1. FrKCl2 (francium potassium chloride) [No. 166], Na substituting for K, on 1 of 7 sublattice sites: r2SCAN calculated largest energy gap near the Fermi level 5.024 eV, calculated occupied-unoccupied gap 5.024 eV
2. Mg1 S1 Se5 Zn5 [No. 6], neutral Zn monovacancy (site 1 of 5), 24-atom host supercell: HSE06 (remark: doubtful: the moment doesn't fit the electron count, so bands are partly filled on this k-mesh) calculated largest energy gap near the Fermi level 2.166 eV, calculated occupied-unoccupied gap 0.000 eV, net spin magnetization integrated over the cell 1.75 μ_B, highest spin magnetic moment among all atomic sites 0.324 μ_B
3. WReS4 (tungsten rhenium sulfide), Se substituting for S (site 3 of 4) in a sheet, on 1 of 24 sublattice sites: r²SCAN+SOC calculated largest energy gap near the Fermi level 0.600 eV, calculated occupied-unoccupied gap 0.259 eV
4. RbAlC2O6 [R-3]: HLE17 calculated largest energy gap near the Fermi level 5.437 eV, calculated occupied-unoccupied gap 5.437 eV